DFT results

## skutterudite cobalt triantimonide, at 300 K
DFT-r2SCAN results
median free path (heat carriers): 200 nm
median speed (heat carriers): 2.5 km/s
median lifetime (heat carriers): 65 ps

## Fm-3m CaS(100) on P42/mnm FeGa3(001)
r²SCAN+rVV10 results
work of separation: 0.49 J/m²
shortest distance across: 2.45 Å
interface dipole: -0.58 eV

## I41md TaP(001) on R-3m Ba2PCl(10-14)
r²SCAN+rVV10 with HSE06 band edges results
remark: this method failed a lab check: a barrier's change between two metals on one substrate
electron barrier: 0.84 eV
hole barrier: 0.98 eV

## YAgTe2O8 (space group I-4)
DFT-r2SCAN results
rms displacement along one axis at 298 K (Ag): 0.099 Å
rms displacement along one axis at 298 K (Y): 0.080 Å
rms displacement along one axis at 298 K (Te): 0.081 Å
rms displacement along one axis at 298 K (O): 0.102 Å

## Sr₆AlIr₂O₁₂ (space group C2/m, monoclinic)
DFT-r2SCAN results
field gradient Vzz (Ir): -1.59 ×10²¹ V/m²
field gradient's asymmetry (Ir): 0.88

## amorphous Si₃₆.₃₆N₁₈.₁₈O₄₅.₄₅ (at.%), silicon antisite on the oxygen site
DFT-HSE06 results
remark: this method missed its lab check in oxides; a learned potential made the glass; HSE06 spreads holes too much in silica; often inside a band
standard deviation over sites of the vertical level above valence band (charge +1 to +2): 0.37 eV
standard deviation over sites of the vertical level above valence band (charge 0 to -1): 0.47 eV
standard deviation over sites of the vertical level above valence band (charge -1 to -2): 0.52 eV

## CsCd2F6 (space group P-31m)
DFT-HSE06 results
computed band gap: 0.21 eV

## La₂Rh₃IrP₄ (space group P4̄m2, tetragonal)
DFT-r2SCAN results
quadrupole coupling size (Ir): 355 MHz
highest NQR line (Ir): 178 MHz

## La₂AgAu (space group P2₁/m, monoclinic)
DFT-r2SCAN results
field gradient Vzz (Au): 10.5 ×10²¹ V/m²
field gradient's asymmetry (Au): 0.77
quadrupole coupling size (Au): 139 MHz
highest NQR line (Au): 76.0 MHz

## BaLaGaS₄ (space group P2₁/m, monoclinic)
r²SCAN + SOC results
undoped carriers of each sign (900 K): 3.1e+14 per cm³

## SrZrSi2O7 (space group P21/c), holes
r²SCAN + SOC results
remark: The holes are so heavy that they may hop rather than move in bands, which the calculation assumes
highest power factor over relaxation time (600 K): 6.6 ×10¹⁰ W/(m K² s)
highest power factor over relaxation time (900 K): 7.3 ×10¹⁰ W/(m K² s)

## Sr₃Ag₂Fe₂O₅S₂ (space group I4/mmm, tetragonal)
r²SCAN + SOC results
orbital moments (spins along c, Fe): 0.018 μB
orbital moments (spins along [110], Fe): 0.018 μB

## NiAs-type BaO (space group P63/mmc), interstitial Li, in the growth that favours it most
r²SCAN with HSE06 band edges results
formation energy with Fermi level in mid gap: 0.30 eV

## pyrite-type iron diselenide, holes
HSE06 + SOC results
highest power factor over relaxation time (300 K): 15 ×10¹⁰ W/(m K² s)
highest power factor over relaxation time (600 K): 31 ×10¹⁰ W/(m K² s)

## LaCu₂Au (space group Cmcm, orthorhombic)
DFT-r2SCAN results
field gradient Vzz (Au): 21.5 ×10²¹ V/m²
field gradient's asymmetry (Au): 0.01
quadrupole coupling size (Au): 284 MHz
highest NQR line (Au): 142 MHz

## Sr₅Ca₃Si₄ (space group Pm, monoclinic), electron transport
r²SCAN + SOC results
remark: The undoped crystal's own electrons and holes change the coefficient by 10 μV/K or more up to 10¹⁹ per cm³ at 900 K, and the second set's often at heavier doping and lower temperature too. Those values hang on the gap, and on giving electrons and holes the same relaxation time. r2SCAN usually makes a gap too narrow. HSE06 gives these bands a gap of 0.84 eV
highest power factor over relaxation time (with a coefficient of at least 100 microvolt per K, 900 K): 31 ×10¹⁰ W/(m K² s)

## Ni₂AuSn (space group Pmmn, orthorhombic)
DFT-r2SCAN results
field gradient Vzz (Au): 1.56 ×10²¹ V/m²
field gradient's asymmetry (Au): 0.29

## La2Zr2O7 (space group C2/m), Zr on La's site
r²SCAN with HSE06 band edges results
remark: further charges may be stable
lower bound on the Huang Rhys factor (hole capture at charge 0): 15.2

## Ba₂Si (dibarium silicide) (space group Pnma, orthorhombic), holes
r²SCAN + SOC results
remark: The undoped crystal's own electrons and holes change the coefficient by 10 μV/K or more up to 10¹⁸ per cm³ at 300 K, up to 10¹⁹ at 600 K and up to 10²⁰ at 900 K, and the second set's often at heavier doping and lower temperature too. Those values, of which some even have their sign reversed, hang on the gap, and on giving electrons and holes the same relaxation time. r2SCAN usually makes a gap too narrow. HSE06 gives these bands a gap of 0.32 eV
Seebeck coefficient at 900 K (doping 1e+18 per cm³): -27 μV/K
Seebeck coefficient at 900 K (doping 1e+19 per cm³): 15 μV/K

## silver(110)/bismuth oxychloride monolayer junction
r²SCAN+rVV10 with HSE06 band edges results
remark: this method failed a lab check: a barrier's change between two contacts, against spectra
electron barrier: -0.528 eV

## SrAuZn₂Si (space group I4mm, tetragonal)
DFT-r2SCAN results
quadrupole coupling size (Au): 249 MHz
highest NQR line (Au): 125 MHz

## BiGa₂IrO₈ (space group Cmmm, orthorhombic)
DFT-r2SCAN results
field gradient Vzz (Ir): 18.1 ×10²¹ V/m²
field gradient's asymmetry (Ir): 0.27
quadrupole coupling size (Ir): 356 MHz
highest NQR line (Ir): 180 MHz

## Zr₃RhPt₂Al₃ (space group P6̄2m, hexagonal)
DFT-r2SCAN results
field gradient Vzz (Pt): 35.1 ×10²¹ V/m²
field gradient's asymmetry (Pt): 0.00
field gradient's asymmetry (Al): 0.26
quadrupole coupling size (Al): 0.188 MHz
highest NQR line (Al): 0.056 MHz

## SrAg₂TeO₆ (space group P2₁/c, monoclinic)
r²SCAN shifted to the HSE06 gap results
direct absorption at 589 nm: 70 per μm

## Fr₂YbAgF₆ (space group Fm3̄m, cubic)
DFT-r2SCAN results
density: 7.09 g/cm³

## Cs4HgSb2 (space group R-3m)
r²SCAN+rVV10 results
field gradient Vzz (Hg): -65.9 ×10²¹ V/m²
field gradient's asymmetry (Hg): 0.00
quadrupole coupling size (Hg): 617 MHz
highest NQR line (Hg): 308 MHz

## wurtzite ZnO (space group P63mc), Pm on Zn's site
r²SCAN with HSE06 band edges results
remark: further charges may be stable; 4f levels left out
transition level above valence band (+1/0): 2.49 eV

## NiPt₉Cu₂ (space group P4/mmm, tetragonal)
r²SCAN + SOC results
orbital moments (spins along c, Ni): 0.034 μB
orbital moments (spins along a, Ni): 0.026 μB

## BaAlNbO₅ (space group C2/c, monoclinic), titanium-on-niobium substitution, in the growth that favours it most
r²SCAN with HSE06 band edges results
remark: further charges may be stable
formation energy with Fermi level at valence band top (charge 0): 1.68 eV
formation energy with Fermi level at valence band top (charge -1): 2.84 eV

## Ba₂SrSeO₆ (space group Fm3̄m, cubic), vanadium-on-strontium substitution
r²SCAN with HSE06 band edges results
remark: further charges may be stable
transition level above valence band (+1/-1): 3.05 eV
transition level below conduction band (+1/-1): 1.51 eV

## copper tantalum selenide (110) on indium(I) bromide (110)
r²SCAN+rVV10 results
work of separation: 0.57 J/m²
interface dipole: 1.06 eV

## Ba₄B₂ON₄ (space group Cmce, orthorhombic), carbon-on-oxygen substitution, in the growth that favours it most
r²SCAN with HSE06 band edges results
formation energy with Fermi level at valence band top (charge +4): -2.86 eV
formation energy with Fermi level at valence band top (charge +3): -1.49 eV
formation energy with Fermi level at valence band top (charge +1): 1.70 eV